{"formula": "YIr6Ge4", "sg": "P-6m2", "xc": "r2SCAN meta-GGA", "remark": "metallic, and in good metals electrons carry most of the heat", "B/G ratio": 2.50, "P-wave velocity V_P [km s⁻¹]": 4.93, "shear-wave speed c_s [km s⁻¹]": 2.52, "average sound velocity [km s⁻¹]": 2.82, "T_Debye [K]": 335, "κ_min [W/(m·K)]": 0.89}
{"formula": "Mg2CoGa", "sg": "P63/mmc", "xc": "r2SCAN meta-GGA", "formation energy from the elements [eV atom⁻¹]": -0.03}
{"formula": "tetragonal Cl5 Tl2 V1", "sg": "P4/mmm", "xc": "r2SCAN+U+rVV10", "theoretical bandgap [eV]": 1.59}
{"formula": "monoclinic Ga2 Ru1 Th1", "sg": "P2_1/m", "xc": "r2SCAN meta-GGA", "ε_2^inter(3 eV)": 18, "ε_2^inter(5 eV)": 12}
{"formula": "La3IrAl3Sn2", "sg": "P-62m", "xc": "r2SCAN meta-GGA", "R at λ = 450 nm [%]": 49, "R at λ = 550 nm [%]": 51, "R at λ = 633 nm [%]": 49, "R at λ = 650 nm [%]": 49}
{"formula": "monoclinic F7 Na3 Y1", "sg": "Cm", "xc": "r2SCAN meta-GGA", "volume per atom [Å³ per atom]": 13.6}
{"formula": "SrAg2SnGe", "sg": "I4mm", "xc": "r2SCAN meta-GGA", "theoretical band gap with SOC [eV]": 0.00}
{"formula": "TaNbGe4", "sg": "C2/m", "xc": "r2SCAN meta-GGA", "real part of the relative permittivity at 633 nm": 6.9, "Im(ε) at 633 nm": 23}
{"formula": "monoclinic C14H19NO3", "sg": "P2_1", "xc": "r2SCAN+rVV10 shifted to the HSE06 gap", "direct optical absorption onset E_onset at 1 μm⁻¹ [eV]": 5.62, "theoretical absorption onset energy minus bandgap [eV]": 0.02, "direct optical absorption onset E_onset at 10 μm⁻¹ [eV]": 5.62, "α at 589 nm (direct transitions only) [per μm]": 0.00, "photovoltaic efficiency limit of a 0.5 μm film from direct optical transitions [%]": 0.0}
{"formula": "monoclinic Cr1 O8 S2", "sg": "C2/m", "xc": "r2SCAN+U+rVV10", "magnetic moment per atom [μ_B/atom]": 0.18}
{"formula": "rhombohedral K1 La1 Po2", "sg": "R-3m", "xc": "r2SCAN+rVV10", "theoretical spin-orbit-corrected direct band-gap energy [eV]": 1.68}
{"formula": "triclinic C6H10CuN8O6", "sg": "P-1", "xc": "r2SCAN+rVV10", "average net Bader charge per Cu atom [e]": 1.10, "average net Bader charge per C atom [e]": 1.99, "average net Bader charge per O atom [e]": -1.26, "average net Bader charge per N atom [e]": -1.30, "average net Bader charge per H atom [e]": 0.49}